Computed values

When Al3GaInAs5 (11-20) (R3m, no. 160) (6.2 Å film) is calculated with GGA-PBE, the average nearest-neighbor distance ⟨dNN⟩ is 2.487 Å, the vertical distance between the film's topmost and bottommost nuclei is 4.933 Å and the separation of the closest pair of atoms is 2.447 Å.